Computed values

compound, space group, case, functional, remark, result, lab value
Pd₅Sn, C2/m, "+3% biaxial strain in the (010) plane, other dimensions held", r2SCAN, -, average nearest-neighbor distance ⟨d_NN⟩ 2.831 Å; minimum first-shell distance around Pd 2.824 Å; distance from Pd to its farthest first-shell neighbor 2.905 Å, -
TiGe₂C₃, P6₃mc, -, TASK, -, hole effective mass (harmonic mean over directions) 0.519 m₀, -
Zn₅NiO₆, C2/m, -, r2SCAN, -, CBM effective mass 0.24 m₀, -
HgSnSe, Cmme, at 1.5 GPa, PBEsol, -, density of states N(E) averaged over approximately E_F ± 0.2 eV 0.136 states/eV per atom, -
MgZnHfO4, Imma, -, r2SCAN, -, volumetric mass density 6.781 g/cm^3; average nearest-neighbor distance ⟨d_NN⟩ 2.027 Å; a-axis length 6.005 Å; unit cell dimension b 6.265 Å; cell parameter along the c axis 8.649 Å; average distance from the Hf site to its 6 nearest neighbors 2.083 Å, -
MnFeInGa, Pmmm, "-3% biaxial strain in the (010) plane, other dimensions held", optB88-vdW, -, density of states N(E) averaged over approximately E_F ± 0.2 eV 0.682 states/eV per atom; average v_F 3.676 10⁵ m/s; DOS spin polarization near E_F -48.96 %; highest spin magnetic moment among all atomic sites 2.655 μ_B; strain-induced change in total energy 26.36 meV atom⁻¹; average in-plane stress (tensile positive) -10.10 GPa, -
LaOH, F4̄3m, -, SG4, -, mean high-frequency relative permittivity 4.980; direction-averaged n(0) 2.232; birefringence n_∥ − n_⊥ relative to the optic axis 0.000, -
LaRhP, I41md, -, HSE12s, -, density of states N(E) averaged over approximately E_F ± 0.2 eV 0.419 states/eV per atom, -
Ti₂Si, P4/nmm, -, PBEsol, -, formation energy -0.69 eV/atom, -
Al₄N₃Sb, Pm, -, GAM, doubtful: it relaxed to a cell whose proportions differ from the given one's by over 8%, atomic volume 15.7 Å³ per atom, -
AlBAs₂, R3m, -1% biaxial strain in the (0001) plane, PBEsol, -, atomic volume 17.9 Å³ per atom, -
MnTlSn, I4mm, -, MACE-MPA-0 (machine-learned potential), -, atomic volume 23.5 Å³ per atom, -
Al₄P₃Sb, P3m1, -, LDA, -, calculated min. direct gap 0.389 eV, -
NaLi₃Be₂S₄, Cm, at 8 GPa, r2SCAN, -, atomic volume 13.8 Å³ per atom, -
wurtzite BeTe, -, +1.5% biaxial strain in the (11-20) plane, r2SCAN, -, a-axis length 4.028 Å; cell parameter along the c axis 6.689 Å; volumetric mass density 4.880 g/cm^3; average nearest-neighbor distance ⟨d_NN⟩ 2.459 Å; minimum first-shell distance around Te 2.459 Å; distance from Te to its farthest first-shell neighbor 2.493 Å, "unstrained BeTe (zincblende, F-43m): density 5.09 g/cm³ (calculated (X-ray) density)"
Al₅Si, P6̄2m, -, PET-MAD-S 1.6 (machine-learned potential), -, atomic volume 15.6 Å³ per atom, -